compound; symmetry; system; functional; remark; result
4H-silicon carbide; -; F_C, on the quasi-cubic site of C, net spin 0 μB at charge +1 and 1 μB at charge 0; DFT-HSE06; such values missed their lab check; "relaxation energy in charge state +1, from the equilibrium geometry of charge state 0 0.73 eV; Huang–Rhys factor on the q = +1 potential energy surface, starting from the q = 0 structure 13; effective vibrational energy ħΩ of the charge +1 state along the +1/0 configuration coordinate 51 meV; effective vibrational energy ħΩ of the charge 0 state along the +1/0 configuration coordinate 35 meV; PL FWHM (0 K, hole capture, initial charge 0) 0.42 eV"
alpha-quartz silica; P3₂21; As_O, net spin 0 μB at charge +3 and 1 μB at charge +2; DD-r2SCAN; "it has rearranged away from the named sites; a lower electronic state was found; an unsure charge correction; a lower state was found; such values missed their lab check"; "relaxation energy in charge state +3, from the equilibrium geometry of charge state +2 1.87 eV; relaxation energy in charge state +2, from the equilibrium geometry of charge state +3 2.34 eV"